| formula | theory | remark | activation energy (E_a) relative to the adsorbed reactant state [eV] | transition-state energy relative to the gas-phase reactant [eV] |
|---|---|---|---|---|
| BCl3* dissociation to BCl2* + Cl* at the (110) surface of molybdenum | r²SCAN+rVV10//rev-vdW-DF2 | the same calculation in rev-vdW-DF2 missed its lab check | 0.08 | -2.31 |